Simulation summary

(101) surface of α-cristobalite SiO2 with 4.9 Q³ silanols/nm², loss peak (mostly the Si-O stretch of O bonded to Hf and Si) in the infrared difference spectrum (after less before, reacting groups only, field normal to the surface, 20 cm-1 line width) of the step O-HfCl3* + H → O-HfCl2* + HCl (earlier: HfCl4 binds at O-H and loses Cl as HCl), in-plane cell area of 1.6 nm² by r2SCAN+rVV10 (remark: such values missed their lab check in r2SCAN+rVV10; the product may have lower forms) -> harmonic frequency 1026 cm^-1
wurtzite gallium(III) nitride (P6_3mc), N_i-Al_Ga pair, charge +3, C3v symmetry, local vibrational mode: the 2nd highest of 6, 2-fold degenerate by PBEsol at r2SCAN's lattice (remark: may lie within the host's longitudinal optical band) -> harmonic vibrational frequency (72-site supercell, single k-point) 756 cm^-1